Simulation summary

1. atomic O adsorbed on Ir(211) precovered with 1.8 CH2CHCH2 per nm², 1.09 nm² cell: rev-vdW-DF2 minimum bond length from adsorbed-species oxygen to surface iridium 1.93 Å